Simulation summary

Ir2Se3 (iridium sesquiselenide) in Pbcn, (001) plane strained biaxially by +3% by PBEsol → longest Ir bond length in the first coordination shell 2.563 Å, (001) out-of-plane strain -2.507 %
MnIr in C2/m, (001) plane strained biaxially by +0.75% by PBEsol → longest Ir bond length in the first coordination shell 2.703 Å, (001) out-of-plane strain -0.316 %
Ni2PtIrSi4 in Pm, (100) plane strained biaxially by +1% by PBE → longest Ir bond length in the first coordination shell 2.893 Å, (100) out-of-plane strain -0.850 %
Ni6Ir2GeSi7 in Pm, (001) plane strained biaxially by -0.5% by r2SCAN → longest Ir bond length in the first coordination shell 2.900 Å, (001) out-of-plane strain 0.518 %
Ru3Ir5 in Amm2, -1.2% biaxial strain in the (001) plane by r2SCAN → longest Ir bond length in the first coordination shell 2.751 Å, (001) out-of-plane strain 0.890 %